Crystal, Symmetry, Case, Method, Result
CrW2V5, "I4/mmm, no. 139", "copper replacing chromium (Cu_{Cr}), 1 of 4 replaced", r2SCAN, substitution energy 0.28 eV
WP2, "C2/m, no. 12", "iridium replacing tungsten (IrW), 1 of 12 replaced", rev-vdW-DF2, mean density of states in a window of roughly ±0.4 eV centred on EF 0.304 states/eV per atom
Nb2HfC2, "C2/m, no. 12", "sodium replacing hafnium (NaHf), 1 of 7 replaced", HSE06, mean density of states in a window of roughly ±0.4 eV centred on EF 0.319 states/eV per atom
(010)-oriented AlNbHf2 surface, "Cmcm, no. 63", d_slab = 9.9 Å, PBEsol, specific surface energy 2.18 J/m^2